{"formula": "orthorhombic ScPdAg", "sg": "Cmcm, no. 63", "xc": "GGA-PBEsol", "bulk modulus [GPa]": 120}
{"formula": "ZnAl4P4S", "sg": "R3m", "xc": "r2SCAN+SOC", "hole mass (harmonic mean over directions) [m_e]": 0.466}
{"formula": "Cd4Hg2STe5", "sg": "P3m1", "case": "-1% biaxial strain in the (0001) plane", "xc": "r2SCAN meta-GGA", "lattice constant a [Å]": 4.525, "lattice constant c [Å]": 22.52, "density [g/cm³]": 6.324, "mean distance to the nearest neighbour [Å]": 2.756, "shortest distance from S to its first shell of neighbours [Å]": 2.538, "longest distance from S to its first shell of neighbours [Å]": 2.689}
{"formula": "Mg2YZn3", "sg": "P4/mmm", "xc": "PET-MAD-S 1.6 (machine-learned potential)", "volume [Å³/atom]": 19.1}